{"compound": "Ba₂Bi₂O₂S₃", "space_group": "C2/m", "method": "HSE06", "formation energy per atom [eV/atom]": -1.59}
{"compound": "Hf₃NbCN₃", "space_group": "P3m1", "method": "PBEsol", "formation energy per atom [eV/atom]": -1.45}
{"compound": "ordered SrPtSi₁.₅Ge₁.₅", "space_group": "C2", "method": "SG4", "formation energy per atom [eV/atom]": -0.71}
{"compound": "W3Ta", "space_group": "P4/mmm", "method": "HSE06", "remark": "doubtful: it includes the strain energy of another functional's geometry", "formation energy per atom [eV/atom]": -0.09}
{"compound": "Mo₂BSn", "space_group": "P6₃/mmc", "method": "r²SCAN", "formation energy per atom [eV/atom]": -0.10}
{"compound": "SrPd₂Sn₂", "space_group": "I4/mmm", "method": "WC", "remark": "doubtful: it includes the strain energy of another functional's geometry", "formation energy per atom [eV/atom]": -0.71}
{"compound": "VTaP₂", "space_group": "Imm2", "method": "PBEsol", "formation energy per atom [eV/atom]": -0.96}
{"compound": "YGaCu₂Te₄", "space_group": "P2/m", "method": "r2SCAN+D3(BJ)-ATM", "formation energy per atom [eV/atom]": -0.54}
{"compound": "Sn2SeS3", "space_group": "R-3m", "method": "SCAN+rVV10", "formation energy per atom [eV/atom]": -0.47}
{"compound": "H₂InI₅", "space_group": "P1", "method": "HSE06+D3(BJ)", "formation energy per atom [eV/atom]": -0.56}
{"compound": "TiMo₂Si₆", "space_group": "C222", "method": "BEEF-vdW", "formation energy per atom [eV/atom]": -0.48}
{"compound": "Sc3Bi2", "space_group": "R-3m", "method": "OFR2", "formation energy per atom [eV/atom]": -0.51}
{"compound": "ordered In₀.₇₅Ga₀.₂₅Bi", "space_group": "I4̄2m", "method": "PET-OMat-S (machine-learned potential)", "formation energy per atom [eV/atom]": 0.04}
{"compound": "Cu₂AuAg₆Sn₃", "space_group": "C2/m", "method": "SOGGA", "formation energy per atom [eV/atom]": -0.03}
{"compound": "SrBiF₅", "space_group": "C2/c", "method": "LDA", "remark": "doubtful: it includes the strain energy of another functional's geometry", "formation energy per atom [eV/atom]": -3.28}
{"compound": "Ti₃Ir₂NiGa₃", "space_group": "P6̄2m", "method": "LDA", "remark": "doubtful: it includes the strain energy of another functional's geometry", "formation energy per atom [eV/atom]": -0.77}